[r2SCAN ΔSCF] Si, pair made of substitutional Au and substitutional Ga, charge -2, atom: Au with 3 Si at 2.36 Å and 1 Ga at 2.61 Å, part of the defect (remark: such values missed their lab check, which had only other elements; the reference defect: the ground state's spin is unsure; one k-point can split like atoms by about 0.3 eV; the frozen core may make Au's shifts too large): initial-state Au 4f binding-energy shift with respect to the Au_Si defect with charge -1 = -0.77 eV